DFT results

Q: What does harmonic transition-state theory on r2SCAN+rVV10//rev-vdW-DF2 give for the reaction SiH3SiH2* → SiH3* + SiH2* on Si-terminated hexagonal MoSi2(10-11) (remark: the same calculation in rev-vdW-DF2 missed its lab check on barriers; a bond is so stretched that an adsorbate may be little more than its pieces; further bonds break past the saddle)?
A: The base-10 logarithm of the forward reaction rate constant in s⁻¹ at 200 °C is 9.9, the base-10 logarithm of the forward reaction rate constant in s⁻¹ at 300 °C is 10.6 and the base-10 logarithm of the forward reaction rate constant in s⁻¹ at 400 °C is 11.2.

Q: What does harmonic transition-state theory on optB88-vdW//rev-vdW-DF2 give for the elementary step CH₃CH(CH₃)NCH₂* + * → CH₃CH(CH₃)NCH* + H* on Ni(111) (remark: the same calculation in rev-vdW-DF2 missed its lab check on barriers)?
A: The base-10 logarithm of the forward reaction rate constant in s⁻¹ at 200 °C is 10.7, the base-10 logarithm of the forward reaction rate constant in s⁻¹ at 300 °C is 11.2, the base-10 logarithm of the forward reaction rate constant in s⁻¹ at 400 °C is 11.5, the log10 kb (s⁻¹ per site, unit coverages) at 300 °C is 6.8 and the log10 of the probability of reaction per surface impingement from the gas at 300 °C is 0.0.

Q: What does harmonic transition-state theory on optB88-vdW//rev-vdW-DF2 give for the elementary step CH₂C(C)CH₂* + * → CH₂C(C)CH* + H* on Ru(0001) (remark: the same calculation in rev-vdW-DF2 missed its lab check on barriers)?
A: The base-10 logarithm of the forward reaction rate constant in s⁻¹ at 200 °C is 6.5, the base-10 logarithm of the forward reaction rate constant in s⁻¹ at 300 °C is 7.7, the base-10 logarithm of the forward reaction rate constant in s⁻¹ at 400 °C is 8.5 and the log10 kb (s⁻¹ per site, unit coverages) at 300 °C is 8.3.

Task: estimate the harmonic transition-state theory on rev-vdW-DF2 result for bond scission in CHNH₂* yielding CHNH* + H* on Si-terminated TiSi(210) (axes chosen so that b < c < a) (remark: this method missed its lab check on barriers).
Answer: base-10 logarithm of the forward reaction rate constant in s⁻¹ at 200 °C 1.8, base-10 logarithm of the forward reaction rate constant in s⁻¹ at 300 °C 3.8, base-10 logarithm of the forward reaction rate constant in s⁻¹ at 400 °C 5.3 and log10 kb (s⁻¹ per site, unit coverages) at 300 °C 5.2

Q: What does harmonic transition-state theory on RPBE//rev-vdW-DF2 give for the reaction SiCl2CH3* → SiClCH3* + Cl* on Si-terminated ZrSi2(021) (axes c < a < b) (remark: the barrier may be too low, as DFT didn't follow the whole path)?
A: The base-10 logarithm of the forward reaction rate constant in s⁻¹ at 200 °C is 6.4, the base-10 logarithm of the forward reaction rate constant in s⁻¹ at 300 °C is 7.5, the base-10 logarithm of the forward reaction rate constant in s⁻¹ at 400 °C is 8.3 and the log10 kb (s⁻¹ per site, unit coverages) at 300 °C is 3.0.

Q: What does harmonic transition-state theory on r2SCAN+rVV10//rev-vdW-DF2 give for the elementary step CH₂CH* + O* → C₂H₂* + OH* on Mo(110) (remark: the same calculation in rev-vdW-DF2 missed its lab check on barriers; a lower path, on which other bonds change too, may exist)?
A: The log10 of the forward rate constant in s⁻¹ at 200 °C, per site at unit coverages is -0.6, the log10 of the forward rate constant in s⁻¹ at 300 °C, per site at unit coverages is 1.8, the log10 of the forward rate constant in s⁻¹ at 400 °C, per site at unit coverages is 3.5 and the log10 kb (s⁻¹ per site, unit coverages) at 300 °C is 1.6.

Task: estimate the harmonic transition-state theory on RPBE//rev-vdW-DF2 result for the elementary step H₂O* + I* → HI* + OH* on Ir(111).
Answer: log10 of the forward rate constant in s⁻¹ at 200 °C, per site at unit coverages -8.8, log10 of the forward rate constant in s⁻¹ at 300 °C, per site at unit coverages -5.2, log10 of the forward rate constant in s⁻¹ at 400 °C, per site at unit coverages -2.7 and log10 kb (s⁻¹ per site, unit coverages) at 300 °C 11.5

Task: estimate the harmonic transition-state theory on rev-vdW-DF2 result for the reaction Al(CH2CHCH2)I* → Al(CH2CHCH2)* + I* on Al/Rh-terminated RhAl(110) (remark: this method missed its lab check on barriers; DFT didn't follow the whole path).
Answer: base-10 logarithm of the forward reaction rate constant in s⁻¹ at 200 °C 11.8, base-10 logarithm of the forward reaction rate constant in s⁻¹ at 300 °C 12.0, base-10 logarithm of the forward reaction rate constant in s⁻¹ at 400 °C 12.1 and log10 kb (s⁻¹ per site, unit coverages) at 300 °C 8.8

Q: What does harmonic transition-state theory on RPBE//rev-vdW-DF2 give for the reaction cyclo[CCH2CHCHCHCHCHCH]* → cyclo[CCH2CCHCHCHCHCH]* + H* on Si-terminated PtSi(011) (axes b < a < c)?
A: The base-10 logarithm of the forward reaction rate constant in s⁻¹ at 200 °C is -1.5, the base-10 logarithm of the forward reaction rate constant in s⁻¹ at 300 °C is 1.0, the base-10 logarithm of the forward reaction rate constant in s⁻¹ at 400 °C is 2.8 and the log10 kb (s⁻¹ per site, unit coverages) at 300 °C is 2.2.

Task: estimate the harmonic transition-state theory on RPBE//rev-vdW-DF2 result for cyclo[C(CH₂CH₃)(SiI)CHCHCHCH]* -> cyclo[C(CH₂CH₃)(Si)CHCHCHCH]* + I* on Si-terminated NiSi₂(111).
Answer: base-10 logarithm of the forward reaction rate constant in s⁻¹ at 200 °C 10.8, base-10 logarithm of the forward reaction rate constant in s⁻¹ at 300 °C 11.1, base-10 logarithm of the forward reaction rate constant in s⁻¹ at 400 °C 11.3 and log10 kb (s⁻¹ per site, unit coverages) at 300 °C 10.4

Task: estimate the harmonic transition-state theory on optB88-vdW//rev-vdW-DF2 result for the reaction Al(CH3CH(CH3)O)(N(CH3)2)2* → Al(CH3CH(CH3)O)(N(CH3)2)* + N(CH3)2* on Al-terminated Al3Ti(110) (remark: the same calculation in rev-vdW-DF2 missed its lab check on barriers).
Answer: base-10 logarithm of the forward reaction rate constant in s⁻¹ at 200 °C 7.2, base-10 logarithm of the forward reaction rate constant in s⁻¹ at 300 °C 8.3, base-10 logarithm of the forward reaction rate constant in s⁻¹ at 400 °C 9.2, log10 kb (s⁻¹ per site, unit coverages) at 300 °C 6.8 and log10 of the probability of reaction per surface impingement from the gas at 300 °C 0.0

Q: What does harmonic transition-state theory on optB88-vdW//rev-vdW-DF2 give for the elementary step HF(ads) + O(ads) → OH(ads) + F(ads) on Rh(111) (remark: the same calculation in rev-vdW-DF2 missed its lab check on barriers; a lower minimum lies just before the saddle)?
A: The log10 of the forward rate constant in s⁻¹ at 200 °C, per site at unit coverages is 10.7, the log10 of the forward rate constant in s⁻¹ at 300 °C, per site at unit coverages is 10.9 and the log10 of the forward rate constant in s⁻¹ at 400 °C, per site at unit coverages is 10.9.